Computed values

Within r2SCAN+rVV10, a polar o-phase (Pca21) ZrO<sub>2</sub> (111) film with 5 layers of metal ions and vacuum on both sides (polar axis c, 1×2 cell, with 3 × (F⁻ added on the positive face and O replaced by F on the negative face) per 92 Å² cell) (remark: not checked against measurements) is found to have an average cation Bader charge in cation layer 1 (counted from the positive polar surface) of 2.67 e, an average cation Bader charge in cation layer 2 (counted from the positive polar surface) of 2.68 e, an average cation Bader charge in cation layer 3 (counted from the positive polar surface) of 2.68 e, an average cation Bader charge in cation layer 4 (counted from the positive polar surface) of 2.68 e and an average cation Bader charge in cation layer 5 (counted from the positive polar surface) of 2.67 e. a freestanding (110)-oriented monoclinic HfO<sub>2</sub> (P21/c) thin film with a thickness of 8 cation layers (with 3 × (O added as a peroxide) on each face per 38 Å² cell) was studied in r2SCAN+rVV10 (remark: not checked against measurements), where its layer-averaged cation Bader charge (cation layer 1 from the surface, mean of top and bottom) equals 2.60 e, its layer-averaged cation Bader charge (cation layer 2 from the surface, mean of top and bottom) equals 2.65 e, its layer-averaged cation Bader charge (cation layer 3 from the surface, mean of top and bottom) equals 2.65 e and its layer-averaged cation Bader charge (cation layer 4 from the surface, mean of top and bottom) equals 2.65 e. Within r2SCAN+rVV10, a free-standing (110) film of 2 cation layers cut from tetragonal (P42/nmc) Hf0.5Zr0.5O2 (indexed on a 3.6 × 3.6 × 5.2 Å cell, Hf and Zr in alternate planes, in-plane lattice relaxed, with areas as cut, bare, held to its symmetry) (remark: not checked against measurements; the film left that phase as it relaxed, and what it became depends on the search) is found to have a layer-averaged cation Bader charge (cation layer 1 from the surface, mean of top and bottom) of 2.58 e. a free-standing (112) film of 2 cation layers cut from anatase (I41/amd) TiO2 (bare) was studied in r2SCAN+rVV10 (remark: not checked against measurements; the film left that phase as it relaxed, and what it became depends on the search), where its layer-averaged cation Bader charge (cation layer 1 from the surface, mean of top and bottom) equals 2.25 e.